formula; space group; case; method; remark; result; experimental value
Th3Pt4; R-3, No. 148; V_Pt (q = 0) (site 3 of 3), 28-atom supercell, Th-rich conditions; PET-OMat-S (machine-learned potential); -; defect formation energy 0.2 eV; -
D019 WIr3; -; Ge_W, 1 out of 6; PBEsol; -; energy of substitution 1.1 eV; -
Ag2CdI4; I-42m, No. 121; -; GFN1-xTB (tight binding); -; mh* (harmonic average over directions) 0.904 m₀; -
akimotoite (MgSiO3); -; In_Si, 1 out of 8; rVV10; doubtful: it includes the strain energy of another functional's geometry; energy of substitution 6.3 eV; -
NbPd2; Immm; (010) surface, 5.9 Å film; HSE06; -; electron work function 4.1 eV; -
Y4Ga2O; I4/mmm, No. 139; V_Ga (q = 0), 35-atom supercell, referenced to the pure elements; HSE06; doubtful: it includes the strain energy of another functional's geometry; defect formation energy 2.6 eV; -
Pt9Sn2Bi; P4/mmm, No. 123; Sn_Pt (q = 0) (site 3 of 4), 24-atom supercell, referenced to the pure elements; r2SCAN; -; defect formation energy 2.1 eV; -
Ti2Sn3SSe9; P1, No. 1; Bi_Se (site 6 of 9), 1 out of 18; rVV10; -; density of electronic states g(E) within roughly 0.4 eV on either side of the Fermi level 0.300 states/eV per atom; -
Cd5Hg2Se7; P1, No. 1; V_Hg (q = 0) (site 1 of 2), 28-atom supercell, referenced to the pure elements; MS-B86bl; doubtful: it includes the strain energy of another functional's geometry; defect formation energy 2.3 eV; -
MnPt3; P6_3/mmc, No. 194; -; HSE06; -; "density of electronic states g(E) within roughly 0.4 eV on either side of the Fermi level 0.469 states/eV per atom; spin polarization near the Fermi level -9.69 %; highest spin moment of any atom 4.356 Bohr magnetons"; MnPt3 (Cu3Au type, Pm-3m): ordered moment = 3.6 μB (for Mn, 77 K, atomically ordered)
Na2SnBr4; Cmmm; Pb substituting for Sn, 1 in 4; HSE06; -; "lattice constant a 8.523 angstrom; b-axis length 12.26 angstrom; length of lattice vector c 4.323 angstrom; ⟨d⟩ from the doped site to its 6 NNs 3.028 angstrom; change in average atomic volume 0.449 %"; -
Sr2GeO4; P2_1/c, No. 14; B_Ge, 1 out of 4; LC-ωPBE; doubtful; theoretical largest spacing between adjacent energy levels near the Fermi level 8.304 eV; -
SnGeSi2O8; P2/m; neutral Si vacancy, 48-atom cell; N12; -; "total spin magnetic moment of the cell 4.003 Bohr magnetons; highest spin moment of any atom 0.626 Bohr magnetons"; -
Pt6Ir4AlCo; Amm2, No. 38; -; N12; not the ground state; magnetic moment 0.2 Bohr magnetons per atom; -
Na3Cu3P2Se8; P1, No. 1; -; HSEsol; -; theoretical bandgap 2.0 eV; -
Cu6InO8Cl; Fm-3m; neutral He interstitial, 32-atom cell, from the pure elements; r2SCAN; -; defect formation energy 1.0 eV; -
Co3IrPt4Si4; I-42m; -; SevenNet-l3i5 (machine-learned potential); -; bulk modulus 219 GPa; -
BaGaAlTe4; -; (100) film, about 8 Å thick (on the ordered crystal's own axes), with Se for the outermost Te; PBEsol; -; ionization potential 5.5 eV; -
Mn2CoAl2B2(100) surface; Cmmm, No. 65; 4.3 Å thin film; HSE06; -; theoretical bandgap 0.0 eV; -
FePt3Ni4(010) surface; Immm, No. 71; 7.5 Å thin film; PBEsol; -; electron work function 5.2 eV; -
Ti3Ta4SiC4; P3m1, No. 156; Si_C (q = 0) (site 2 of 4), 48-atom simulation cell; PBEsol; -; density of electronic states g(E) within roughly 0.4 eV on either side of the Fermi level 0.479 states/eV per atom; -
Co2Pd3Ni3; Cm, No. 8; V_Pd (q = 0) (next to 2 Co, 6 Ni and 4 Pd), 24-atom supercell, referenced to the pure elements; PBEsol; -; defect formation energy 1.7 eV; -
CeCo3B2; P6/mmm, No. 191; Co_B (q = 0), 36-atom supercell, referenced to the pure elements; PBEsol; -; defect formation energy 2.1 eV; -
CrMn2C; Cmcm, No. 63; V_C (q = 0), 24-atom simulation cell; HSE06; -; density of electronic states g(E) within roughly 0.4 eV on either side of the Fermi level 0.556 states/eV per atom; -
RhSbS3; P21/m; sheet, 3 layers; LDA; -; electron work function 5.0 eV; -
Li2Cd2In2Te5Se; P1, No. 1; -; PBEsol; -; electron effective mass m* 0.13 m₀; -
Rb4NiO4; C2/m, No. 12; -; PBEsol; -; "density of electronic states g(E) within roughly 0.4 eV on either side of the Fermi level 0.647 states/eV per atom; spin polarization near the Fermi level -82.72 %; highest spin moment of any atom 0.900 Bohr magnetons"; -
La2NiGeO6; C2/m; -; LDA; not the ground state; highest spin moment of any atom 1.513 Bohr magnetons; -
Ba2NbSnO6; Fm-3m; -; PBEsol; -; "density of electronic states g(E) within roughly 0.4 eV on either side of the Fermi level 0.214 states/eV per atom; G_VRH 64.41 GPa; Hill Young's modulus EH 167.2 GPa; highest Gamma-point phonon wavenumber of the calculated cell 721.4 1/cm; VRH Poisson's ratio 0.298; longitudinal sound speed in the polycrystalline material 5.844 km s⁻¹"; -
θ-Al2O3; -; Ge_O (site 2 of 3), 1 out of 36; r2SCAN+D3(BJ)-ATM; -; energy of substitution 12.7 eV; -
Sc2CF2; R-3m, No. 166; 2D slab, thickness of 2 layers; vdW-DF2; -; theoretical bandgap 1.1 eV; -
Ba2Pt5Au5; Pmmm; Ca substituting for Ba (next to 6 Au and 12 Pt), 1 in 4; AM05; doubtful: it includes the strain energy of another functional's geometry; energy of substitution 0.2 eV; -